{"formula": "Ga3NP2", "sg": "I-4m2", "xc": "revPBE0", "computed band gap [eV]": 1.8}
{"formula": "ZnRhIn2", "sg": "P4/mmm", "xc": "PBEsol+DMFT", "computed band gap [eV]": 0.0}
{"formula": "ordered Ga0.25Al0.75P0.75As0.25", "sg": "Pmm2", "xc": "DFT (r2SCAN)", "lattice parameter along the a axis [angstrom]": 3.902, "lattice constant b [angstrom]": 3.902, "lattice parameter c [angstrom]": 11.03, "crystallographic density D_x [g/cm3]": 3.148, "mean NN distance [angstrom]": 2.382}
{"formula": "Mo4WRu3", "sg": "I4/mmm", "case": "lattice fixed to that of Ta4WRu3", "xc": "DFT (r2SCAN)", "mean NN distance [angstrom]": 2.641, "mean distance between the molybdenum site and the 8 closest atoms [angstrom]": 2.751}
{"formula": "magnesium polonide (MgPo)", "sg": "F-43m", "xc": "PBEsol+SOC", "m_e* [m₀]": 0.04}
{"formula": "CaSn2Sb", "sg": "P4/mmm", "case": "-1.5% biaxial strain in the (001) plane", "xc": "r²SCAN+D3(BJ)", "computed band gap [eV]": 0.0}
{"formula": "ordered Cd0.8Mg0.2S", "sg": "R3m", "xc": "DFT (r2SCAN)", "crystallographic density D_x [g/cm3]": 4.240, "mean NN distance [angstrom]": 2.515, "lattice parameter along the a axis [angstrom]": 4.126, "lattice parameter c [angstrom]": 50.53, "mean distance between the magnesium site and the 4 closest atoms [angstrom]": 2.478}
{"formula": "AgZn2AlSe4", "sg": "I-42m", "xc": "DFT (r2SCAN)", "relative permittivity ε_r (electronic contribution, averaged over directions)": 6.344, "zero-frequency electronic refractive index (directional average)": 2.519}
{"formula": "InZr3", "sg": "I4/mmm", "xc": "hybrid DFT (HSE06)", "remark": "without LO-TO splitting", "ω_max(Γ) [cm⁻¹]": 211}
{"formula": "zinc-blende Si0.5Ge0.5", "xc": "PBEsol on HSE06 bands + spin-orbit coupling", "μ_n (directional avg., T = 300 K) [cm²/Vs]": 938.5, "hole mobility μ_h at 300 K (averaged over directions) [cm²/Vs]": 1412}
{"formula": "Nb3Au", "sg": "Cmmm", "xc": "DFT (PBEsol)", "resistivity ρ at 300 K [micro-ohm cm]": 16}
{"formula": "TiPd", "sg": "P4/nmm", "xc": "hybrid DFT (HSE06)", "remark": "doubtful", "⟨v_F⟩ [10⁵ m/s]": 2.948}
{"formula": "CsRbS", "sg": "P63/mmc", "xc": "DFT (PBEsol)", "crystallographic density D_x [g/cm3]": 4.083, "mean NN distance [angstrom]": 3.381, "lattice parameter along the a axis [angstrom]": 5.554, "lattice parameter c [angstrom]": 7.625, "mean distance between the rubidium site and the 3 closest atoms [angstrom]": 3.207}
{"formula": "MgCdPbZnSe4", "sg": "I-4", "case": "+2% uniaxial strain along [110]", "xc": "vdW-DF2", "atomic volume [Å³/atom]": 32}
{"formula": "GaSb", "sg": "R-3m", "xc": "PET-OMAD-S (machine-learned potential)", "atomic volume [Å³/atom]": 29}
{"formula": "LaFClI", "sg": "R3m", "xc": "rVV10", "modulus of rigidity (Hill average) [GPa]": 14.90, "Hill-averaged Young's modulus [GPa]": 38.54, "elastic stiffness c11 [GPa]": 90.33, "elastic stiffness c12 [GPa]": 40.81, "elastic stiffness c13 [GPa]": 11.81}